First-principles data

Crystal & Symmetry & Functional & Average volume per atom [Å^3/atom] \\
\hline
Sr2InSi & #38 & r2SCAN & 32.1 \\